Calculated properties

1. InSiTe3 (P-31m): HSE06+D3(BJ) calculated widest DOS gap near the Fermi level E_F 0.977 eV, calculated energy separation between the highest filled and lowest empty states 0.977 eV